Simulation summary

Q: What does PET-MAD-S 1.6+D3(BJ) (machine-learned potential) give for BiAg5Ba2Se3S3 (Cm)?
A: The GH is 20.24 GPa, the VRH Young's modulus is 53.73 GPa, the maximum phonon frequency at Γ (simulation cell) is 291.6 cm-1, the mixing enthalpy with respect to C2/m Ba2Ag5BiS6 and C2/m Ba2Ag5BiSe6 is 7.089 meV/atom, the ν (Hill average) is 0.328 and the aggregate compressional wave velocity VP is 3.464 km/s.

Task: estimate the Stillinger-Weber (force field) result for ordered Zn0.5Cd0.25Hg0.25S (P-42m).
Answer: GH 27.61 GPa, VRH Young's modulus 73.84 GPa, maximum phonon frequency at Γ (simulation cell) 445.5 cm-1, mixing enthalpy with respect to P-43m Cd3HgS4 and P-43m Zn3HgS4 11.39 meV/atom, ν (Hill average) 0.337 and aggregate compressional wave velocity VP 4.590 km/s